First-principles data

- SnPb5S3Se3 (Cm): r2SCAN hole effective mass mh* harmonically averaged over directions 0.147 mₑ, median of the energy distribution of optical transitions 2.964 eV
- Ca2Mg6Y (P6/mmm), neutral magnesium vacancy, 27-atom host supercell: HSEsol N(E) within ~0.4 eV of EF 0.682 states/eV per atom
- Ti2Ru3Ni2Al3 (P4mm), platinum replacing nickel (next to 4 Al, 4 Ni, 2 Ru and 4 Ti), site fraction 1/8: SevenNet-0 (machine-learned potential) substitution energy E_sub -0.8 eV
- Pd6CuAl2 (Fmmm): r2SCAN volume per atom 14 Å³/atom
- YAl3N4 (Pm-3m): AM05 (remark: doubtful: it includes the strain energy of another functional's geometry) E_f -0.9 eV/atom
- BaSr2Cu (R-3m): PBEsol E_f 0.1 eV/atom
- AlB2-type ScB2 (P6/mmm), O substituting for B, 1 in 16: r2SCAN+D3(BJ)-ATM substitution energy E_sub -0.5 eV
- V5P3N (P63/mcm), neutral interstitial oxygen, 36-atom host supercell: r2SCAN maximum host-atom displacement 0.665 angstrom
- MgSc2N (P63/mmc), (10-10) surface plane, 13.9 Å thick film: PBEsol N(E) within ~0.2 eV of EF 0.951 states/eV per atom
- NiCu2Zn3 (P-3m1), (10-10) surface plane, 7.1 Å thick film: r2SCAN work function 4.6 eV
- orthorhombic ruthenium diboride, phosphorus replacing boron, site fraction 1/16: PBEsol N(E) within ~0.4 eV of EF 0.289 states/eV per atom
- Rb2MnI6 (Fm-3m): PET-OMat-S (machine-learned potential) incompressibility 8 GPa